{"compound": "2H-barium manganite", "space_group": "P63/mmc, #194", "method": "DFT (r2SCAN)", "maximum spin polarization of the current over all directions [%]": 0.00, "maximal altermagnetic spin-splitting energy [eV]": 0.00, "average altermagnetic spin splitting [eV]": 0.000, "stabilization energy of the best altermagnetic state over the best non-altermagnetic state [meV per magnetic atom]": -1.6}
{"compound": "Zr3S", "space_group": "Cm, #8", "method": "DFT (r2SCAN)", "crystallographic density Dx [g/cm3]": 6.31, "formation energy ΔEcp relative to the most competing phases [meV/atom]": 127, "energy of cohesion [eV atom⁻¹]": 5.82, "Fermi-level density of states [per eV per atom]": 0.81}